TaNiGe (tantalum nickel germanide) (Pnma, no. 62) | PBEsol+DMFT | maximum dynamically screened moment of a d shell in the paramagnetic state 0.045 Bohr magnetons | largest instantaneous d-shell magnetic moment 0.996 Bohr magnetons | quasiparticle mass enhancement 1/Z 1.117